Relaxed structures from a DFT study of these cases:
- Nb in place of one Ni atom in the top plane of the Ni-terminated δ-Ni2Si(100) surface; axes b < a < c
- Nb in place of one Ni atom 0.7 Å below the Ni-terminated δ-Ni2Si(100) surface; axes b < a < c
- Nb in place of one Ni atom 3.8 Å below the Ni-terminated δ-Ni2Si(100) surface; axes b < a < c
- Nb in place of one Ni atom 4.4 Å below the Ni-terminated δ-Ni2Si(100) surface; axes b < a < c

They can include metastable forms, forms that only their symmetry keeps from distorting, and reference structures, such as a clean host or a free molecule. Many lattices were held, and may come from another functional. Learned potentials proposed many of the starting structures, and made any amorphous part.

A slab (1 Nb, 39 Ni and 20 Si atoms), relaxed in rev-vdW-DF2 with the first 24 atoms held:
60
Lattice="7.9554 0 0 -3.4654 6.5672 0 0 0 25.6" pbc="T T F"
Ni 0.833 1.489 5.5
Ni -0.9 4.773 5.5
Ni 3.056 2.662 6.145
Ni 1.323 5.945 6.145
Si 6.811 0.446 6.372
Si 5.078 3.729 6.372
Si 2.833 0.446 6.732
Si 1.101 3.729 6.732
Ni -0.922 2.662 6.958
Ni -2.655 5.945 6.958
Ni 4.811 1.489 7.603
Ni 3.078 4.773 7.603
Ni 1.412 1.794 8.006
Ni -0.321 5.078 8.006
Ni 7.145 0.622 8.652
Ni 5.412 3.905 8.652
Si 3.39 2.838 8.878
Si 1.657 6.122 8.878
Si -0.588 2.838 9.238
Si -2.321 6.122 9.238
Ni 3.167 0.622 9.464
Ni 1.434 3.905 9.464
Ni 5.39 1.794 10.109
Ni 3.657 5.078 10.109
Ni 0.821 1.486 10.527
Ni -0.91 4.764 10.528
Ni 3.055 2.66 11.139
Ni 1.321 5.946 11.137
Si 6.812 0.447 11.389
Si 5.078 3.728 11.398
Si 2.83 0.443 11.748
Si 1.091 3.726 11.748
Ni -0.919 2.665 12.021
Ni -2.652 5.945 12.015
Ni 4.799 1.482 12.604
Ni 3.061 4.766 12.579
Ni 1.401 1.783 13.016
Ni -0.335 5.077 13.019
Ni 7.128 0.627 13.647
Ni 5.407 3.888 13.665
Si 3.378 2.839 13.903
Si 1.654 6.114 13.919
Si -0.646 2.802 14.333
Si -2.355 6.107 14.32
Ni 3.142 0.607 14.469
Ni 1.391 3.883 14.467
Ni 3.606 5.063 15.015
Ni 5.311 1.737 15.149
Ni 0.878 1.532 15.529
Ni -0.834 4.784 15.538
Ni 3.039 2.613 16.139
Ni 1.294 5.956 16.159
Si 5.037 3.761 16.626
Si 6.794 0.382 16.745
Ni -2.693 5.934 16.682
Si 2.733 0.378 16.8
Ni -0.935 2.65 16.774
Si 1.102 3.723 16.812
Ni 3.06 4.729 17.411
Nb 4.764 1.511 17.762

A slab (1 Nb, 39 Ni and 20 Si atoms), relaxed in rev-vdW-DF2 with the first 24 atoms held:
60
Lattice="7.9554 0 0 -3.4654 6.5672 0 0 0 25.6" pbc="T T F"
Ni 0.833 1.489 5.5
Ni -0.9 4.773 5.5
Ni 3.056 2.662 6.145
Ni 1.323 5.945 6.145
Si 6.811 0.446 6.372
Si 5.078 3.729 6.372
Si 2.833 0.446 6.732
Si 1.101 3.729 6.732
Ni -0.922 2.662 6.958
Ni -2.655 5.945 6.958
Ni 4.811 1.489 7.603
Ni 3.078 4.773 7.603
Ni 1.412 1.794 8.006
Ni -0.321 5.078 8.006
Ni 7.145 0.622 8.652
Ni 5.412 3.905 8.652
Si 3.39 2.838 8.878
Si 1.657 6.122 8.878
Si -0.588 2.838 9.238
Si -2.321 6.122 9.238
Ni 3.167 0.622 9.464
Ni 1.434 3.905 9.464
Ni 5.39 1.794 10.109
Ni 3.657 5.078 10.109
Ni 0.822 1.502 10.531
Ni -0.912 4.748 10.521
Ni 3.057 2.665 11.12
Ni 1.327 5.949 11.15
Si 6.807 0.456 11.379
Si 5.085 3.716 11.433
Si 2.827 0.459 11.728
Si 1.112 3.719 11.768
Ni -2.657 5.95 11.963
Ni -0.902 2.663 12.067
Ni 4.77 1.509 12.614
Ni 3.1 4.731 12.588
Ni -0.327 5.108 12.965
Ni 1.425 1.756 13.054
Ni 7.132 0.617 13.63
Ni 5.451 3.91 13.714
Si 1.634 6.112 13.859
Si 3.464 2.851 14.047
Si -2.336 6.134 14.228
Si -0.618 2.765 14.416
Ni 1.455 3.845 14.399
Ni 3.131 0.624 14.547
Ni 3.581 5.113 15.044
Ni 5.354 1.703 15.095
Ni -0.668 4.817 15.377
Ni 0.799 1.42 15.741
Ni 1.339 5.884 16.081
Ni 3.086 2.662 16.295
Si 6.804 0.488 16.734
Si 1.004 3.679 16.74
Ni -1.208 2.874 16.833
Nb -2.553 5.372 16.756
Si 2.878 0.447 16.906
Ni 2.996 4.838 17.485
Ni 4.858 1.214 17.579
Si 4.651 3.3 17.993

A slab (1 Nb, 39 Ni and 20 Si atoms), relaxed in rev-vdW-DF2 with the first 24 atoms held:
60
Lattice="7.9554 0 0 -3.4654 6.5672 0 0 0 25.6" pbc="T T F"
Ni 0.833 1.489 5.5
Ni -0.9 4.773 5.5
Ni 3.056 2.662 6.145
Ni 1.323 5.945 6.145
Si 6.811 0.446 6.372
Si 5.078 3.729 6.372
Si 2.833 0.446 6.732
Si 1.101 3.729 6.732
Ni -0.922 2.662 6.958
Ni -2.655 5.945 6.958
Ni 4.811 1.489 7.603
Ni 3.078 4.773 7.603
Ni 1.412 1.794 8.006
Ni -0.321 5.078 8.006
Ni 7.145 0.622 8.652
Ni 5.412 3.905 8.652
Si 3.39 2.838 8.878
Si 1.657 6.122 8.878
Si -0.588 2.838 9.238
Si -2.321 6.122 9.238
Ni 3.167 0.622 9.464
Ni 1.434 3.905 9.464
Ni 5.39 1.794 10.109
Ni 3.657 5.078 10.109
Ni 0.831 1.497 10.526
Ni -0.894 4.766 10.526
Ni 3.057 2.67 11.145
Ni 1.33 5.942 11.145
Si 6.818 0.458 11.377
Si 5.092 3.729 11.376
Si 2.837 0.448 11.751
Si 1.102 3.73 11.757
Ni -0.906 2.67 12.029
Ni -2.642 5.952 11.972
Ni 4.804 1.486 12.577
Ni 3.085 4.777 12.597
Ni 1.399 1.79 13.035
Ni -0.333 5.07 13.035
Ni 7.147 0.632 13.634
Ni 5.421 3.903 13.632
Si 3.404 2.85 13.882
Si 1.674 6.128 13.881
Si -2.332 6.116 14.256
Ni 3.142 0.61 14.443
Si -0.613 2.827 14.371
Ni 1.417 3.897 14.444
Ni 5.353 1.777 15.032
Ni 3.723 5.112 15.08
Ni 0.821 1.378 15.618
Ni -1.002 4.826 15.621
Ni 2.956 2.646 16.082
Ni 1.25 5.871 16.081
Si 6.649 0.406 16.637
Si 4.955 3.62 16.645
Si 2.859 0.46 16.759
Ni -0.966 2.638 16.805
Si 1.01 3.682 16.774
Ni 4.766 1.465 17.408
Ni 2.975 4.721 17.383
Nb -2.693 5.93 17.559

A slab (1 Nb, 39 Ni and 20 Si atoms), relaxed in rev-vdW-DF2 with the first 24 atoms held:
60
Lattice="7.9554 0 0 -3.4654 6.5672 0 0 0 25.6" pbc="T T F"
Ni 0.833 1.489 5.5
Ni -0.9 4.773 5.5
Ni 3.056 2.662 6.145
Ni 1.323 5.945 6.145
Si 6.811 0.446 6.372
Si 5.078 3.729 6.372
Si 2.833 0.446 6.732
Si 1.101 3.729 6.732
Ni -0.922 2.662 6.958
Ni -2.655 5.945 6.958
Ni 4.811 1.489 7.603
Ni 3.078 4.773 7.603
Ni 1.412 1.794 8.006
Ni -0.321 5.078 8.006
Ni 7.145 0.622 8.652
Ni 5.412 3.905 8.652
Si 3.39 2.838 8.878
Si 1.657 6.122 8.878
Si -0.588 2.838 9.238
Si -2.321 6.122 9.238
Ni 3.167 0.622 9.464
Ni 1.434 3.905 9.464
Ni 5.39 1.794 10.109
Ni 3.657 5.078 10.109
Ni 0.836 1.49 10.518
Ni -0.9 4.773 10.533
Ni 1.337 5.952 11.142
Ni 3.05 2.659 11.161
Si 6.84 0.46 11.317
Si 5.091 3.735 11.391
Si 2.842 0.428 11.747
Si 1.091 3.745 11.746
Ni -0.922 2.691 12.039
Ni -2.63 5.929 12.04
Ni 4.844 1.48 12.596
Ni 3.091 4.804 12.596
Ni 1.326 1.749 12.972
Ni -0.344 5.065 13.055
Ni 7.166 0.632 13.531
Si 3.16 2.716 13.672
Si 1.697 6.142 13.923
Nb 5.329 3.861 14.023
Si -0.408 2.738 14.408
Si -2.301 6.326 14.408
Ni 3.267 0.621 14.492
Ni 1.491 3.987 14.492
Ni 5.584 1.54 15.142
Ni 3.557 5.381 15.142
Ni 1.262 1.715 15.618
Ni -0.685 4.886 15.638
Ni 3.436 2.863 15.935
Ni 1.389 5.98 16.3
Ni -0.716 2.649 16.748
Ni -2.549 6.123 16.749
Si 2.985 0.636 16.834
Si 1.344 3.746 16.834
Si 5.318 3.856 16.884
Si 6.815 0.448 17.063
Ni 4.929 1.669 17.494
Ni 3.293 4.768 17.494

A slab (1 Nb, 39 Ni and 20 Si atoms), relaxed in rev-vdW-DF2 with the first 24 atoms held:
60
Lattice="7.9554 0 0 -3.4654 6.5672 0 0 0 25.6" pbc="T T F"
Ni 0.833 1.489 5.5
Ni -0.9 4.773 5.5
Ni 3.056 2.662 6.145
Ni 1.323 5.945 6.145
Si 6.811 0.446 6.372
Si 5.078 3.729 6.372
Si 2.833 0.446 6.732
Si 1.101 3.729 6.732
Ni -0.922 2.662 6.958
Ni -2.655 5.945 6.958
Ni 4.811 1.489 7.603
Ni 3.078 4.773 7.603
Ni 1.412 1.794 8.006
Ni -0.321 5.078 8.006
Ni 7.145 0.622 8.652
Ni 5.412 3.905 8.652
Si 3.39 2.838 8.878
Si 1.657 6.122 8.878
Si -0.588 2.838 9.238
Si -2.321 6.122 9.238
Ni 3.167 0.622 9.464
Ni 1.434 3.905 9.464
Ni 5.39 1.794 10.109
Ni 3.657 5.078 10.109
Ni 0.762 1.451 10.587
Ni -0.962 4.74 10.566
Ni 3.074 2.671 11.127
Ni 1.288 5.926 11.105
Si 6.732 0.403 11.509
Si 5.055 3.716 11.51
Si 2.752 0.481 11.668
Si 1.084 3.641 11.667
Ni -0.964 2.627 12.124
Ni -2.706 5.93 12.124
Ni 4.697 1.384 12.709
Ni 2.928 4.736 12.709
Ni 1.471 1.826 13.12
Nb -0.272 5.103 13.255
Ni 7.213 0.656 13.758
Ni 5.395 3.895 13.77
Si 3.391 2.837 14.106
Si 1.823 6.208 14.233
Si -0.633 2.789 14.523
Si -2.385 6.109 14.523
Ni 3.127 0.642 14.755
Ni 1.43 3.858 14.756
Ni 5.353 1.789 15.219
Ni 3.632 5.049 15.219
Ni 0.912 1.528 15.736
Ni -0.904 4.768 15.871
Ni 3.056 2.66 16.353
Ni 1.219 5.888 16.384
Ni -0.956 2.592 16.942
Ni -2.729 5.953 16.942
Si 6.668 0.368 17.006
Si 2.769 0.462 17.05
Si 1.08 3.662 17.051
Si 5.011 3.691 17.08
Ni 4.761 1.462 17.632
Ni 3.03 4.742 17.633
